Crystal & Symmetry & Functional & Remark & Magnetic moment per atom [μB/atom] \\
\hline
Ir2Zn3 & R-3m & r2SCAN & - & 0.00 \\
BaIrPdAs$_2$ & I4/mmm, no. 139 & r2SCAN & - & 0.00 \\
CsCuHfSe$_3$ & Cmcm, no. 63 & PBE & - & 0.00 \\
CoNi$_2$ZnGe & R3m, no. 160 & r2SCAN & - & 0.38 \\
Li$_2$Ni$_3$MnO$_8$ & R-3m, no. 166 & r2SCAN & - & 0.21 \\
RbCuHgS2 & Cccm & r2SCAN+rVV10 & - & 0.00 \\
GeAs$_4$Te$_7$ & P-3m1, no. 164 & rev-vdW-DF2 & - & 0.00 \\
CaAuBi & R3m, no. 160 & r2SCAN & - & 0.00 \\
Li4TiS4 & I-42m & r2SCAN+rVV10 & - & 0.00 \\
zinc germanium nitride (ZnGeN$_2$) & Pmc2$_1$, no. 26 & HSE06 & - & 0.00 \\
K$_2$BaSnS$_4$ & I-42m, no. 121 & r2SCAN+rVV10 & - & 0.00 \\
BiI3-type samarium triiodide & - & r2SCAN+rVV10 & 4f moments left out & 0.00 \\
cesium tetrabromothallate(III) (CsTlBr$_4$) & I4$_1$/a, no. 88 & r2SCAN+rVV10 & - & 0.00 \\
PaBeSi & P6$_3$/mmc, no. 194 & r2SCAN & the magnetic order is undecided & 0.23 \\
Hf$_5$CuSb$_3$ & P6$_3$/mcm, no. 193 & r2SCAN & - & 0.00 \\
Sr$_3$Co$_2$RhO$_9$ & Cm, no. 8 & r2SCAN+U & - & 0.00 \\
Tl2Mn3Se4 & Cm & r2SCAN+rVV10 & - & 0.00 \\
Tl$_4$Ba$_3$O$_5$ & R3m, no. 160 & r2SCAN+rVV10 & - & 0.00 \\
HgHfO$_3$ & R-3c, no. 167 & r2SCAN & - & 0.00 \\
SrCuScSe3 & Cmcm & vdW-DF3-opt2 & - & 0.00 \\
Ag$_2$Mn$_3$F$_{12}$ & P-4m2, no. 115 & PBE & - & 0.65 \\
Mn$_2$Rh$_2$Al & I4/mmm, no. 139 & r2SCAN & - & 0.00 \\
YCo$_2$NiZn$_2$ & P6/mmm, no. 191 & r2SCAN & - & 0.00 \\
ZrIBr & P-3m1, no. 164 & r2SCAN+rVV10 & - & 0.00 \\
Sc3CoSi3 & C2/m & r2SCAN & the magnetic order is undecided & 0.00 \\
CsCdI3 & C2/m & HSE06 & - & 0.00 \\
SrNi3B2 & P6/mmm & r2SCAN & - & 0.00 \\
delafossite AgCrO2 & R-3m & PBE & - & 0.00 \\
SBr$_4$Cl$_2$ & P1, no. 1 & r2SCAN+rVV10 & - & 0.00 \\
Hf$_2$TiNbTe$_2$ & P4mm, no. 99 & r2SCAN+rVV10 & the magnetic order is undecided & 0.22 \\
Fe$_2$CrO$_6$ & I4$_1$22, no. 98 & PBE & - & 0.00 \\
Li$_5$NS & P6$_3$/mmc, no. 194 & r2SCAN+rVV10 & - & 0.00 \\